At the BEEF-vdW on rescaled rev-vdW-DF2 geometries level, Hf substituting for one Si atom in the top layer of Si/Ti-terminated Ti5Si3(0001) (remark: the same calculation in rev-vdW-DF2 missed its lab check on pure metals) shows a Hf_Si defect formation energy with chemical potentials from solid Hf and solid Si of 2.76 eV and a segregation energy relative to the equivalent site 5.1 Å below the surface (negative if this site is favored) of -1.11 eV.
At the rev-vdW-DF2 level, Ni_Ti defect at a depth of 4.2 Å in Si-terminated C49-TiSi2(021) (lattice constants in the order a < c < b) (remark: this method missed its lab check on pure metals; the real surface would probably be partly covered by its own adatoms) shows a substitution energy relative to bulk Ti and ferromagnetic bulk Ni of 2.54 eV and a segregation energy relative to the equivalent site 4.5 Å below the surface (negative if this site is favored) of 0.07 eV.
According to r²SCAN+rVV10 on rescaled rev-vdW-DF2 geometries, substitutional Zr at a lattice site 1.7 Å below the ferromagnetic Ni(100) surface (remark: the same calculation in rev-vdW-DF2 missed its lab check on pure metals) has an E_sub (Zr from Zr(s), Ni to FM Ni(s)) of -0.70 eV and a segregation energy relative to the equivalent site 5.2 Å below the surface (negative if this site is favored) of -0.19 eV.
At the RPBE on rescaled rev-vdW-DF2 geometries level, Nb substituting for one Co atom at a depth of 3.8 Å in Co/Si-terminated CoSi2(110) (remark: the same calculation in rev-vdW-DF2 missed its lab check on pure metals; metastable, as the impurity lies lower away from the site) shows an E_sub (Nb from Nb(s), Co to FM Co(s)) of 2.07 eV.
At the r²SCAN level, Pt on Ta's site in amorphous TaC (mean over sites) (remark: not checked against measurements; a learned potential made the glass) shows a substitution energy with bulk Pt and bulk Ta as reference states of 2.07 eV.
At the PBEsol on r²SCAN geometries level, Sb on Zr's site in amorphous Cu50Zr50 (mean over sites) (remark: not checked against measurements; a learned potential made the glass; only 1 site gave a value) shows a substitution energy with bulk Sb and bulk Zr as reference states of -0.56 eV.
According to r²SCAN+rVV10 on rescaled rev-vdW-DF2 geometries, substitutional Nb on one Si site 4.2 Å below the Si-terminated TaSi2(10-12) surface (remark: the same calculation in rev-vdW-DF2 missed its lab check on pure metals) has a Nb_Si defect formation energy with chemical potentials from solid Nb and solid Si of 1.90 eV.
At the rev-vdW-DF2 level, In in place of one Ru atom 4.4 Å below the Ru(10-11) surface (remark: this method missed its lab check on pure metals) shows an E_subst for In replacing Ru, with μ(In) = E(InH3, gas) − (3/2)E(H2, gas) and μ(Ru) = E(solid Ru) per atom of -1.01 eV.
According to rev-vdW-DF2, Sc in place of one Si atom in the top plane of the Si-terminated ZrSi2(021) surface (axes c < a < b) (remark: this method missed its lab check on pure metals) has a Sc_Si defect formation energy with chemical potentials from solid Sc and solid Si of 0.61 eV and a segregation energy relative to the equivalent site 5.6 Å below the surface (negative if this site is favored) of -0.60 eV.
At the rev-vdW-DF2 level, the Rh_Pd defect 4.5 Å below the Pd(111) surface (remark: this method missed its lab check on pure metals) shows a Rh_Pd defect formation energy with chemical potentials from solid Rh and solid Pd of 0.27 eV.
According to BEEF-vdW on rescaled rev-vdW-DF2 geometries, the Mo3Si(110) slab with one Rh atom substituted at the Mo site 4.1 Å below its Si-terminated surface (remark: the same calculation in rev-vdW-DF2 missed its lab check on pure metals) has a Rh_Mo defect formation energy with chemical potentials from solid Rh and solid Mo of 0.58 eV.
At the r²SCAN+rVV10 on rescaled rev-vdW-DF2 geometries level, a single niobium atom in place of Si in the top plane of the Mo/Si-terminated tetragonal MoSi2 (110) surface (remark: the same calculation in rev-vdW-DF2 missed its lab check on pure metals) shows a Nb_Si defect formation energy with chemical potentials from solid Nb and solid Si of 0.33 eV and a segregation energy relative to the equivalent site 4.5 Å below the surface (negative if this site is favored) of -2.07 eV.
At the rev-vdW-DF2 level, Ga in place of one Si atom 5.4 Å below the Sc-terminated ScSi(010) surface (axes c < a < b) (remark: this method missed its lab check on pure metals) shows an E_subst for Ga replacing Si, with μ(Ga) = E(GaH3, gas) − (3/2)E(H2, gas) and μ(Si) = E(solid Si) per atom of -1.09 eV.
According to r²SCAN+rVV10 on rescaled rev-vdW-DF2 geometries, Mo substituting for one Al atom at a depth of 2.1 Å in Al/Ru-terminated RuAl(110) (remark: the same calculation in rev-vdW-DF2 missed its lab check on pure metals; the slab may have a lower magnetic state) has a Mo_Al defect formation energy with chemical potentials from solid Mo and solid Al of 0.54 eV and a segregation energy relative to the equivalent site 4.2 Å below the surface (negative if this site is favored) of -0.02 eV.
According to PBEsol on r²SCAN geometries, Y_Ru substitutional defect in amorphous Ru37Ta37N26 (sample mean, one value per site) (remark: not checked against measurements; a learned potential made the glass; only 2 sites gave a value) has a substitution energy with bulk Y and bulk Ru as reference states of 0.45 eV.
According to r²SCAN+rVV10 on rescaled rev-vdW-DF2 geometries, Rh substituting for one Si atom in the outermost atomic layer of Si-terminated IrSi(011) (shortest axis b, longest axis c) (remark: the same calculation in rev-vdW-DF2 missed its lab check on pure metals) has a Rh_Si defect formation energy with chemical potentials from solid Rh and solid Si of 2.34 eV.
At the rev-vdW-DF2 level, Si in place of one Ti atom 0.8 Å below the Si/Ti-terminated TiSi(210) surface (axes b < c < a) (remark: this method missed its lab check on pure metals) shows a Si_Ti defect formation energy with chemical potentials from solid Si and solid Ti of 2.77 eV and a segregation energy relative to the equivalent site 5.1 Å below the surface (negative if this site is favored) of -1.11 eV.
According to PBEsol on r²SCAN geometries, Si_W substitutional defect in amorphous W64B20N16 (sample mean, one value per site) (remark: not checked against measurements; a learned potential made the glass) has a substitution energy with bulk Si and bulk W as reference states of 0.28 eV.
At the RPBE on r²SCAN geometries level, Pd_Ti substitutional defect in amorphous TiSi (sample mean, one value per site) (remark: not checked against measurements; a learned potential made the glass) shows a substitution energy with bulk Pd and bulk Ti as reference states of 0.41 eV.
At the r²SCAN level, P_Mo substitutional defect in amorphous MoN (sample mean, one value per site) (remark: not checked against measurements; a learned potential made the glass) shows a substitution energy with bulk P and bulk Mo as reference states of 1.58 eV.
At the PBEsol on r²SCAN geometries level, Au_Ir substitutional defect in amorphous Ir45Ta55 (sample mean, one value per site) (remark: not checked against measurements; a learned potential made the glass; only 2 sites gave a value) shows a substitution energy with bulk Au and bulk Ir as reference states of 1.03 eV.
According to BEEF-vdW on rescaled rev-vdW-DF2 geometries, the TiN(100) surface with one N atom 2.1 Å below it replaced by Rh (remark: the same calculation in rev-vdW-DF2 missed its lab check on pure metals) has an energy to substitute Rh for N, with Rh from Rh(s) and N released as gaseous NH3 minus 3/2 H2 of 5.55 eV and a segregation energy relative to the equivalent site 4.3 Å below the surface (negative if this site is favored) of -0.32 eV.
According to rev-vdW-DF2, substitutional Nb on one Al site 2.9 Å below the Al-terminated NiAl(100) surface (remark: this method missed its lab check on pure metals; the clean slab may be magnetic) has a Nb_Al defect formation energy with chemical potentials from solid Nb and solid Al of 1.43 eV.
At the RPBE on rescaled rev-vdW-DF2 geometries level, Ir filling a single Rh vacancy 0.5 Å beneath the MnP-type RhSi(011) surface with Si termination (shortest axis b, longest axis c) (remark: the same calculation in rev-vdW-DF2 missed its lab check on pure metals) shows an Ir_Rh defect formation energy with chemical potentials from solid Ir and solid Rh of 0.25 eV and a segregation energy relative to the equivalent site 3.3 Å below the surface (negative if this site is favored) of 0.02 eV.
According to r²SCAN, Zr-site V in amorphous Ni50Zr50 (sample mean, one value per site) (remark: not checked against measurements; a learned potential made the glass; only 2 sites gave a value) has a substitution energy with bulk V and bulk Zr as reference states of 0.45 eV.
According to RPBE on r²SCAN geometries, K_W substitutional defect in amorphous W36Si14N50 (sample mean, one value per site) (remark: not checked against measurements; a learned potential made the glass; the glass settled further at some sites) has a substitution energy with bulk K and bulk W as reference states of 1.79 eV.
At the RPBE on rescaled rev-vdW-DF2 geometries level, the Sc_Rh defect 1.2 Å below the Rh(110) surface (remark: the same calculation in rev-vdW-DF2 missed its lab check on pure metals) shows a Sc_Rh defect formation energy with chemical potentials from solid Sc and solid Rh of -2.32 eV.
According to PBEsol on r²SCAN geometries, P on Ni's site in amorphous Ni50Ta50 (mean over sites) (remark: not checked against measurements; a learned potential made the glass; only 2 sites gave a value) has a substitution energy with bulk P and bulk Ni as reference states of -1.17 eV.
At the r²SCAN level, Hf on Pd's site in amorphous Pd80Si20 (mean over sites) (remark: not checked against measurements; a learned potential made the glass) shows a substitution energy with bulk Hf and bulk Pd as reference states of -1.46 eV.
At the rev-vdW-DF2 level, Mo in place of one Si atom in the top plane of the Ni/Si-terminated NiSi(010) surface (axes b < a < c) (remark: this method missed its lab check on pure metals) shows a Mo_Si defect formation energy with chemical potentials from solid Mo and solid Si of 2.39 eV and a segregation energy relative to the equivalent site 5.0 Å below the surface (negative if this site is favored) of -0.54 eV.
According to RPBE on r²SCAN geometries, B_Ni substitutional defect in amorphous Ni50Ta50 (sample mean, one value per site) (remark: not checked against measurements; a learned potential made the glass; only 2 sites gave a value) has a substitution energy with bulk B and bulk Ni as reference states of 0.26 eV.
At the PBEsol on r²SCAN geometries level, Pt_Ru substitutional defect in amorphous Ru37Ta37N26 (sample mean, one value per site) (remark: not checked against measurements; a learned potential made the glass; only 2 sites gave a value) shows a substitution energy with bulk Pt and bulk Ru as reference states of -0.41 eV.